First-principles data

Task: estimate the evGW0 from r²SCAN result for PbSe4 (P212121).
Answer: least direct gap by evGW0 1.84 eV

Q: What does r2SCAN give for MoP (No. 187)?
A: The formation energy is -0.71 eV per atom.